orthorhombic HgRbSe (Pmm2, #25); r2SCAN+rVV10; m_e*[010]: 0.25 m0; electron effective mass along the c axis: 0.95 m0; electron effective mass along [100]: 1.3 m0